{"compound": "MoS₃TeV", "space_group": "Pm", "system": "2D sheet, 2-layer stack", "method": "PBE+D3(BJ)", "remark": "doubtful", "work function Φ [eV]": 5.7}
{"compound": "NiS₅Ta₂", "space_group": "Cmcm", "system": "2D sheet, layer count 1", "method": "rev-vdW-DF2", "work function Φ [eV]": 5.6}
{"compound": "Al₆Co", "space_group": "C2/m", "system": "(001)-oriented surface, 6.3 Å thick", "method": "GGA-PBE", "work function Φ [eV]": 4.1}
{"compound": "NW", "space_group": "P6₃mc", "system": "(10-10)-oriented surface, 10.1 Å thick", "method": "rev-vdW-DF2", "work function Φ [eV]": 5.2, "observed": "NW (phase not stated): work function = 5 eV (capacitor top electrode material)"}
{"compound": "ordered Sn₀.₅Si₀.₅C", "space_group": "P3m1", "system": "(11-20)-oriented surface, 5.0 Å thick", "method": "PBE+D3(BJ)", "work function Φ [eV]": 4.7}
{"compound": "In₃NiPd", "space_group": "P3m1", "system": "(11-20)-oriented surface, 8.9 Å thick", "method": "revPBE", "work function Φ [eV]": 4.0}
{"compound": "Pt", "system": "(001) film, about 10 Å thick", "method": "DFT-LDA", "work function Φ [eV]": 6.1}
{"compound": "TiNbSi2", "space_group": "Cmmm", "system": "(010) surface, 4.5 Å film", "method": "GGA-PBEsol", "work function Φ [eV]": 3.8}
{"compound": "MnP-type PtGe", "space_group": "Pnma", "system": "(100) surface, 11.7 Å film", "method": "GGA-PBE", "work function Φ [eV]": 4.8}
{"compound": "Ni3Zn2Ga", "space_group": "P4/mmm", "system": "(110) surface, 3.9 Å film", "method": "GGA-PBE", "work function Φ [eV]": 4.5}
{"compound": "AgInSn", "space_group": "P3m1", "system": "(11-20)-oriented surface, 3.5 Å thick", "method": "r²SCAN", "work function Φ [eV]": 4.5}
{"compound": "CoFe", "space_group": "Pm-3m", "system": "(110)-oriented surface, 7.9 Å thick", "method": "GGA-PBEsol", "work function Φ [eV]": 5.0}